attack by H₂O₂, with retention of its O–O bond, that ruptures the In–O bond of an InF₂(H₂O)-OIn(OH)₂(H₂O) cluster representing In₂O₃ in aqueous medium, 3 further explicit waters, etchant at 1 mol/L, a path on which the metal first binds the new group | r2SCAN-D4/SMD//B3LYP-D4 (remark: this method missed its lab check; the change with temperature is unreliable; a structure keeps a stray imaginary mode; the metal has fewer neighbors than in many solids, so may react far more easily than its film; the metal may hold too few waters; ωB97M-V's barriers on metals are below measured ones; forms with a further bridge, which can be much lower, were left out) | log10 of the reaction rate per bond in 1/s from the Eyring equation at 80 °C with 1 M etchant 6.7
the aqueous cleavage of the Si-C bond of Si(OH)2-CH2 in the ring Si(OH)2CH2(SiH2CH2) (a cluster model of SiC or SiCO) by acid hydrolysis with H3O⁺, 3 further explicit waters, etchant at 1 mol/L, direct path with no adduct | DLPNO-CCSD(T)/CBS//B3LYP-D4 plus ωB97M-V/SMD solvation (remark: this method missed its lab check; the change with temperature is unreliable; probably too high, as the hydronium must stay beside the bond) | log10 of the reaction rate per bond in 1/s from the Eyring equation at 80 °C with 1 M etchant -6.8 | log10 of the reaction rate per bond in 1/s from the Eyring equation at 160 °C with 1 M etchant -5.0
the aqueous oxidation of the Ge-Ge bond of Ge(GeH3)3-GeH3 (a cluster model of germanium) by H2O2, 3 further explicit waters, etchant at 1 mol/L, one-step oxidation | ωB97M-V/C-PCM//B3LYP-D4 (remark: this method missed its lab check; ωB97M-V's barriers for Ge and SiGe are far above those from measured etch rates) | log10 of the reaction rate per bond in 1/s from the Eyring equation at 25 °C with 1 M etchant -18.7
Si-C bond cleavage of the SiF₃-C₂H₅ cluster by molecular HF in aqueous solution (pristine or plasma-exposed low-k film model), 3 further explicit waters, etchant at 1 mol/L, associative path | DLPNO-CCSD(T)/CBS//B3LYP-D4 plus ωB97M-V/SMD solvation (remark: this method missed its lab check; the change with temperature is unreliable) | log10 of the reaction rate per bond in 1/s from the Eyring equation at 80 °C with 1 M etchant -10.1
Si–O bond cleavage of SiH(CH₃)₂–OSiH₃ by the F⁻ anion in aqueous solution (cluster model of a silylated oxide or low-k dielectric film), 3 further explicit waters, etchant at 1 mol/L, associative path | DLPNO-CCSD(T)/CBS//B3LYP-D4 plus ωB97M-V/SMD solvation (remark: this method missed its lab check; the change with temperature is unreliable) | log10 of the reaction rate per bond in 1/s from the Eyring equation at 80 °C with 1 M etchant 0.3
Ge–Ge bond cleavage in the SiGe cluster model Ge(SiH₃)₂(OH)-GeH₃ by HF₂⁻ in aqueous solution, 3 further explicit waters, etchant at 1 mol/L, direct path with no adduct | ωB97M-V/SMD//B3LYP-D4 (remark: this method missed its lab check; ωB97M-V's barriers for Ge and SiGe are far above those from measured etch rates) | log10 of the reaction rate per bond in 1/s from the Eyring equation at 25 °C with 1 M etchant -9.2 | Eyring log(k2/M⁻¹ s⁻¹) per bond at 25 °C and infinite dilution -9.2
the aqueous cleavage of the Si-C bond of SiF3-CH2OH (a cluster model of a low-k film, as made or after a plasma) by water, 3 further explicit waters, in pure water, associative path | PBE0-D3(BJ)/SMD//B3LYP-D4 (remark: this method missed its lab check; the change with temperature is unreliable) | log10(k_Eyring/s⁻¹) per bond at 80 °C in pure water -7.2 | log10(k_Eyring/s⁻¹) per bond at 160 °C in pure water -5.1
aqueous cleavage of the Si-O bond of Si(OSi(OH)3)2(OH)-OSi(OH)3 (a cluster model of SiO2) by H3PO4, 3 further explicit waters, etchant at 1 mol/L, associative path | LC-ωPBE-D3(BJ)/SMD//B3LYP-D4 (remark: this method missed its lab check; the change with temperature is unreliable) | log10 of the reaction rate per bond in 1/s from the Eyring equation at 80 °C with 1 M etchant 0.8 | log10 of the reaction rate per bond in 1/s from the Eyring equation at 160 °C with 1 M etchant 0.5
the aqueous cleavage of the Sc-O bond of Sc(OH)F(H2O)-OSc(OH)2(H2O) (a cluster model of Sc2O3) by HF2⁻, 3 further explicit waters, etchant at 1 mol/L, a path on which the metal first binds the new group | ωB97M-V/C-PCM//B3LYP-D4 (remark: this method missed its lab check; the metal has fewer neighbors than in many solids, so may react far more easily than its film; the metal may hold too few waters; ωB97M-V's barriers on metals are below measured ones; forms with a further bridge, which can be much lower, were left out) | log10 of the reaction rate per bond in 1/s from the Eyring equation at 25 °C with 1 M etchant 1.9
the aqueous oxidation of the Si-Ge bond of SiH(GeH3)2-GeH3 (a cluster model of SiGe) by H2O2 with HF, 3 further explicit waters, etchant at 1 mol/L, its parts already together, multistep oxidation | r2SCAN-D4/SMD//B3LYP-D4 (remark: this method missed its lab check; the change with temperature is unreliable; ωB97M-V's barriers for Ge and SiGe are far above those from measured etch rates) | log10(k_Eyring/s⁻¹) per bond at 80 °C with 1 mol/L pre-associated etchant -5.0
HF-induced Si–Si bond scission in the silicon model cluster SiH₂(SiH₃)–SiH₃ in the aqueous phase, 1 further explicit water, etchant at 1 mol/L, associative path | DLPNO-CCSD(T)/CBS//B3LYP-D4 plus ωB97M-V/SMD solvation (remark: this method missed its lab check; the change with temperature is unreliable) | log10 of the reaction rate per bond in 1/s from the Eyring equation at 80 °C with 1 M etchant -12.8
H₃PO₄-mediated Si–O bond scission in the SiO₂ model cluster Si(OH)F₂-OSiH₃ in water, 1 further explicit water, etchant at 1 mol/L, associative path | PBE0-D3(BJ)/SMD//B3LYP-D4 (remark: this method missed its lab check; the change with temperature is unreliable) | log10 of the reaction rate per bond in 1/s from the Eyring equation at 80 °C with 1 M etchant 3.2 | log10 of the reaction rate per bond in 1/s from the Eyring equation at 160 °C with 1 M etchant 3.2